Computed values

With RPBE//rev-vdW-DF2, we obtain for AlCp adsorbed on Al-terminated RuAl(100) (remark: the same calculation in rev-vdW-DF2 missed its lab check on binding energies) a harmonic-oscillator adsorption free energy at 10 Pa, 200 °C of 0.74 eV, a harmonic-oscillator adsorption free energy at 10 Pa, 300 °C of 0.97 eV and a harmonic-oscillator adsorption free energy at 10 Pa, 400 °C of 1.19 eV.